DFT results

Task: estimate the DFT-r2SCAN result for NiAsO₂(100) [P2/c] (terminated by a half-occupied layer of As over O).
Answer: outward displacement of the outermost As atoms relative to the slab centre -0.32 angstrom

Q: What does r²SCAN+rVV10 give for 1T-tin diselenide?
A: The d_NN(Sn–Se) is 2.71 angstrom.

Q: What does DFT-r2SCAN give for La₃Gd₅O₁₂(011) [I2₁2₁2₁] (terminated by GdO over O, from the bulk band edges)?
A: The EA is 0.70 eV.

Q: What does r²SCAN+rVV10 give for Bi₁₀Te₃(0001) [R3̄m] (terminated by Bi over Bi, Bi, Bi, Bi, Bi and Bi and, on the other side, terminated by Te over Bi)?
A: The mean surface energy γ is 0.24 J m⁻² and the mean direction-averaged surface stress (tensile positive) is 0.6 N/m.

Q: What does r²SCAN with HSE06 band edges give for a Sm dopant on a Ca site in Ca₃WO₆ (tricalcium tungstate) [R3̄] (at the chemical potential limit most favorable to the defect) (remark: further charges may be stable)?
A: The ΔE_f(q = +1) with the Fermi energy at the VBM is -3.41 eV and the ΔE_f(q = 0) with the Fermi energy at the VBM is 0.35 eV.

Q: What does DFT-r2SCAN give for a (110)-oriented surface of Mg₂C (dimagnesium carbide) [Fm3̄m] (terminated by a half-occupied layer of Mg₂C over Mg₂C, from the bulk band edges)?
A: The EA is 2.77 eV.

Q: What does DFT-r2SCAN give for the (001) surface of Al2O3 [Pna21] (ending in Al over O and, on the other side, ending in Al over 3 O)?
A: The mean surface energy γ is 2.33 J m⁻² and the mean direction-averaged surface stress (tensile positive) is -4.2 N/m.
In experiments on Al2O3 (phase not stated), the mean surface energy is 0.905 J/m² (face).

Task: estimate the DFT-r2SCAN result for CaAg₄(101) [I4/m] (terminated by a half-occupied layer of Ca over Ag).
Answer: vacuum work function 2.80 eV

Q: What does DFT-r2SCAN give for the (100) surface of Ca2WO5 [C2] (ending in O over Ca)?
A: The surface LUMO depth below the bulk conduction band minimum is 0.11 eV and the mean in-plane tensile surface stress is 2.4 N/m.

Q: What does r²SCAN+rVV10 with HSE06 band edges give for a Tm dopant on a Zn site in ZnSiSb₂ [I4̄2d]?
A: The number of unpaired non-4f electrons (q = +1) is 0.00, the number of unpaired non-4f electrons (q = 0) is 1, the number of unpaired non-4f electrons (q = -1) is 0.00 and the number of unpaired non-4f electrons (q = -3) is 0.00.

Q: What does r²SCAN with HSE06 band edges give for N on Sb's site in half-Heusler ScPdSb [F-43m] (in the growth that favours it most) (remark: further charges may be stable)?
A: The midgap formation energy is 4.79 eV.

Q: What does r²SCAN+rVV10 with HSE06 band edges give for a Cr dopant on a Ga site in ordered Ga₀.₇₅Al₀.₂₅Sb [P4̄3m]?
A: The number of unpaired spins in charge state 0 is 3, the number of unpaired spins in charge state -1 is 4 and the number of unpaired spins in charge state -2 is 5.

Q: What does r²SCAN with HSE06 band edges give for a missing Se atom in GeIrSe [P2₁] (Wyckoff site 2a, (x, y, z) = (0.15, 0.75, 0.62), atomic chemical potentials minimizing the defect formation energy) (remark: further charges may be stable)?
A: The ΔE_f(q = 0) with the Fermi energy at the VBM is 2.24 eV, the ΔE_f(q = -1) with the Fermi energy at the VBM is 3.31 eV, the ΔE_f(q = -2) with the Fermi energy at the VBM is 4.42 eV, the ΔE_f(q = -3) with the Fermi energy at the VBM is 6.20 eV and the ΔE_f(q = -4) with the Fermi energy at the VBM is 7.83 eV.

Q: What does DFT-r2SCAN give for a dilute C dopant on a Ge site in Cr₃Ge [Pm3̄n] (remark: with a chemical potential of -0.03 eV for the replaced atom)?
A: The solution energy relative to the elemental solute is 3.08 eV.

Q: What does DFT-r2SCAN give for a (110)-oriented surface of CaSeO₄ (calcium selenate) [Cmce] (terminated by O over O and CaSe, from the bulk band edges)?
A: The ionization potential (IP) is 8.30 eV.

Q: What does r²SCAN+U give for ilmenite-type NiMnO₃(101̄4) (terminated by O over 2 O, from the bulk band edges)?
A: The EA is 5.11 eV.

Task: estimate the r²SCAN+rVV10 result for PuIBr [C2/m].
Answer: E_f -1.57 eV per atom

Q: What does r²SCAN+rVV10 give for orthorhombic inverse perovskite Sr₃SiO(001) (terminated by 2 Sr over Sr)?
A: The surface LUMO depth below the bulk conduction band minimum is 0.30 eV and the mean in-plane tensile surface stress is 0.8 N/m.

Task: estimate the r²SCAN with HSE06 band edges result for Co on Mg's site in Mg3BiN [Pm-3m].
Answer: charge-state transition level (0/+) referenced to the VBM 0.03 eV, charge-state transition level (0/+) under the CBM 1.23 eV, charge-state transition level (-/0) referenced to the VBM 0.84 eV and charge-state transition level (-/0) under the CBM 0.42 eV

Task: estimate the DFT-HSE06 result for Nd₃Si₂S₈Br(110) [C2/c] (terminated by a half-occupied layer of Br over Nd, from the bulk band edges) (remark: 4f levels left out).
Answer: ionization potential (IP) 6.92 eV

Task: estimate the DFT-r2SCAN result for YB₂C₂(001) [P4/mbm] (terminated by a half-occupied layer of Y over B₂C₂).
Answer: vacuum work function 3.29 eV

Task: estimate the r²SCAN with HSE06 band edges result for a Ba dopant on a Si site in zincblende silicon carbide.
Answer: number of unpaired spins in charge state +2 2, number of unpaired spins in charge state 0 2 and number of unpaired spins in charge state -1 1

Q: What does DFT-r2SCAN give for Ba₃Ti₂S₇(001) [I4/mmm] (terminated by S over Ba, from the bulk band edges)?
A: The EA is 3.86 eV.

Task: estimate the r²SCAN with HSE06 band edges result for a Nb dopant on a W site in Y₂WO₆ (yttrium oxytungstate) [P2₁2₁2₁].
Answer: number of unpaired spins in charge state +2 1, number of unpaired spins in charge state +1 0.00, number of unpaired spins in charge state 0 1 and number of unpaired spins in charge state -1 0.00